Calculated properties

YPt2Sn in P6_3/mmc, +1.5% uniaxial strain along [1-100]
functional: DFT (r2SCAN)
cell parameter a: 4.573 Å
unit-cell edge length c: 9.063 Å
ρ: 12.23 g/cm^3
average distance from each atom to its closest neighbor: 2.802 Å
shortest Y–neighbor distance in the first coordination shell: 2.995 Å
maximum first-shell Y–neighbour separation r_max: 3.067 Å